DFT results

Calculations on an O atom (bonded to 3 In and 1 Zn; 3.67 Å from the defect) at interstitial H (charge -1; as a hydroxyl; nearest metals In at 2.4 Å, Zn at 2.6 Å, In at 2.8 Å, In at 2.8 Å and In at 3.1 Å) in amorphous phase of In-Ga-Zn-O with 4:1:1 cation stoichiometry with LAK on r²SCAN geometries (remark: such values missed their lab check; a learned potential made the glass; metals trap two of the electrons, and in HSE06 such forms are almost never as stable as charge +1; includes a lasting rearrangement of the glass) yield a nuclear quadrupole coupling constant C_Q of ¹⁷O of 3.93 MHz. Calculations on the gas-phase dissociation SiH3(NsBu2) → SiH2(NsBu2) + H with r²SCAN-D4//ωB97X-D3(BJ) (remark: not checked against measurements) yield a ΔE_diss(0 K) of 3.56 eV. Calculations on Ti-N bond breaking by aqueous H₂SO₄ etchant on surface-oxidized Ti nitride (surface cluster model Ti(OH)₃-NHTi(OH)₃) (1 M pre-complexed etchant, +3 explicit H2O, new metal-ligand bond forms first) with PBE0-D3(BJ)/SMD//B3LYP-D4 (remark: this method missed its lab check; no saddle was found, so a constrained structure stands in for it; includes the metal's uptake of water; the metal may hold too few waters; forms with a further bridge, which can be much lower, were left out) yield a Gibbs energy ΔG of the Ti–N bond-breaking transition state TS3 at 25 °C referenced to infinitely separated reactants of -47.9 kJ mol⁻¹. With r²SCAN + T-matrix and Boltzmann transport, we obtain for Ni at an interstitial site in zinc-blende boron nitride (+2 charge state with 2 unpaired e⁻, excluding scattering by free carriers) (remark: this method missed its lab check on dopants that give free carriers; the defect's scattering is probably a little low; leaves out scattering by the defect's spin or reorientation; rough, as it's largely extrapolated to long waves; rough, as a distortion around the defect is nearly unstable) a lattice thermal conductivity at 300 K for a defect concentration of 1 × 10²¹ cm⁻³ of 71.7 W m⁻¹ K⁻¹. Calculations on the yttrium–ruthenium neutral-atom pair in isolation (lowest state found, E(AB) − E(A) − E(B)) with scalar-relativistic ωB97M-V (remark: not checked against measurements) yield an interaction energy at a separation of 0.7 Å of 840.1 eV, an interaction energy at a separation of 0.8 Å of 510.3 eV, an interaction energy at a separation of 0.9 Å of 305.5 eV, an interaction energy at a separation of 1 Å of 182.2 eV, an interaction energy at a separation of 1.1 Å of 108.9 eV and an interaction energy at a separation of 1.2 Å of 64.66 eV. Calculations on thermal ALD, film: IrAl, starting surface: IrAl(110), mixed Al/Ir termination, pulse sequence: Ir(CH₂CHCH₂)₃, Al(CH₃)₂Cl, H₂ (doses: 10 Pa for 2 s then 100 Pa for 10 s then 100 Pa for 10 s, with 5 s purges) with a mean-field microkinetic model on optB88-vdW//rev-vdW-DF2 (worse than guessing on published processes) (remark: this model missed its lab check; the model has no sink for the precursor's carbon, so any that stays limits growth; some by-products' volatility is assumed; self-limited growth, with solid C favoured) yield a net per-cycle Al growth at 200 °C of 1.3 atoms/nm² and a net per-cycle Ir growth at 200 °C of 1.3 atoms/nm². With DFT (LDA), we obtain for In-doped wurtzite AlN with In on 8.33% of cation sites ((0001) growth plane, +3% biaxial strain, disorder represented by a single quasi-random Al₄₄In₄N₄₈ supercell) (remark: not checked against measurements) a unit-cell dimension a of 3.215 Å and a c-axis length of 4.908 Å. With DFT (LDA), we obtain for the noncentrosymmetric orthorhombic Pca2₁ polymorph of ZrO₂ (film orientation (111), biaxial strain +1%, switching mode uniform, path via tetragonal) (remark: not checked against measurements) a ΔEsw (switching barrier) of 36.3 meV per formula unit and a spontaneous polarization Ps (half the switched charge along c) of 54.1 μC cm⁻². With r²SCAN+rVV10, we obtain for the reaction Si-C + NH3 → Si-NH2 + H-C of one molecule with one Si-C bond in amorphous Si-O-C network in which 9% of the atoms are C and none are H (model stoichiometry Si₄₂C₁₀O₆₄) (at a representative 1.97 Å Si–C bond, with the attacked Si coordinated by 3 O and 1 C, and the leaving C by 4 Si at 100°, 110° and 111° to that bond) (remark: the glass is a bond-switching model; other bonds change too) a ΔE_ZPE (free gas + empty glass → pre-reactive complex) of 0.19 eV and a ΔZPE of reaction (vs. free molecule + bare glass) of 0.18 eV. With a collision-limit estimate on CCSD(T)//PBE0-D3(BJ), we obtain for the gas-phase reaction ReO3(OMe) → ReO3 + OMe (remark: not checked against measurements) a log10 of an upper bound on the high-pressure rate constant in s⁻¹ at 200 °C of -25.5, a log10 of an upper bound on the high-pressure rate constant in s⁻¹ at 300 °C of -17.8 and a log10 of an upper bound on the high-pressure rate constant in s⁻¹ at 400 °C of -12.4. Calculations on the polar Pca2₁ phase of HfO₂ with 6.25 cat.% Ce ((111) film, 0% biaxial strain, Hf₃₀Ce₂O₆₄ SQS cell, homogeneous polarization switching with polar and spacer layers interchanged) with DFT-r2SCAN (remark: not checked against measurements; another path to the same state is lower) yield a ΔEsw (switching barrier) of 61.4 meV per formula unit. Calculations on a substitutional P impurity at the Si site in β-silicon nitride (N↑ − N↓ equivalent to 0 μB at q = +1 and 1 μB at q = 0) with DFT-r2SCAN (remark: one charge is never the lowest (negative U); such barriers missed their lab check, and real ones can be far lower) yield an Eb,p (classical, CC diagram, q = 0 before capture) of 0.60 eV. Calculations on the gas-phase dissociative ionization e⁻ + GeHMe2Cl → GeMe2Cl + H⁺ + 2 e⁻ with CCSD(T)//ωB97X-D3(BJ) (remark: not checked against measurements) yield a thermodynamic energy threshold E_thr at 0 K of 17.19 eV. With r²SCAN with HSE06 band edges, we obtain for interstitial C in zinc-blende GeSi (F-43m) (remark: a lower state may be missing) a charge-state transition level (1+/0) referenced to the VBM of 0.36 eV, a charge-state transition level (1+/0) under the CBM of 0.74 eV, a charge-state transition level (0/1−) referenced to the VBM of 0.89 eV and a charge-state transition level (0/1−) under the CBM of 0.21 eV. With r²SCAN-D4//ωB97X-D3(BJ), we obtain for the gas-phase dissociation W(CO)5(NH3) → W(CO)5 + NH3 (remark: not checked against measurements) a ΔE_diss(0 K) of 1.45 eV. With harmonic transition-state theory on r²SCAN+rVV10//rev-vdW-DF2, we obtain for the reaction RuO2* → RuO* + O* on Al-terminated RuAl(100) precovered with 20.5 O per nm² (lateral cell area: 1.07 nm²) (remark: the same calculation in rev-vdW-DF2 missed its lab check on clean surfaces' barriers; the surface itself rearranges; the layer rearranges into a higher form than its reference, and a lower one may exist; an adsorbed state may be short-lived; the layer has a lower arrangement that the search missed; may include a further rebuilding of the surface; no saddle, and the path may rise further) a log₁₀ of the forward rate constant kf (s⁻¹) at 200 °C of -10.3, a log₁₀ of the forward rate constant kf (s⁻¹) at 300 °C of -6.3, a log₁₀ of the forward rate constant kf (s⁻¹) at 400 °C of -3.5 and a base-10 logarithm of the per-site reverse rate constant in s⁻¹ at 300 °C and unit coverages of -47.8.